Computed values

Q: What does r²SCAN give for rhombohedral Mg2Ga3AlO8 (magnesium gallium aluminum oxide) [R3m, no. 160] ((0001) plane strained biaxially by -1.5%)?
A: The cell volume per atom is 9.8 Å^3/atom.

Task: estimate the r²SCAN result for monoclinic NaLi2Fe3O6 (sodium lithium iron oxide) [C2/m, no. 12].
Answer: total magnetic moment per atom 1.25 Bohr magnetons per atom

Q: What does r²SCAN+SOC give for tetragonal TaSi5Mo2Ru4 [I4/mmm, no. 139]?
A: The cell volume per atom is 13.4 Å^3/atom.

Task: estimate the SevenNet-l3i5 (machine-learned potential) result for monoclinic dilead trioxide [P2_1/c, no. 14] (uniaxially strained by +3% along [100], zero transverse strain).
Answer: strain energy 5.027 meV atom⁻¹ and uniaxial tensile stress (negative in compression) 3.183 GPa